| Formula | Symmetry | Case | Method | Result | expt. |
|---|---|---|---|---|---|
| KInO2 | R-3m | - | ωB97X | mean atomic volume 16.9 Å^3/atom | - |
| CaIrIn2 | Cmcm | - | r²SCAN | formation energy -0.56 eV per atom | - |
| FeNi2Ge | Fm-3m | - | r²SCAN | mean atomic volume 11.6 Å^3/atom | - |
| L21 NbCo2Al | - | -1.5% uniaxial strain along [001] | vdW-DF-cx | magnetization M 0.50 μB per atom | unstrained NbCo2Al (L2_1, Fm-3m): saturation moment per atom = 0.338 μB |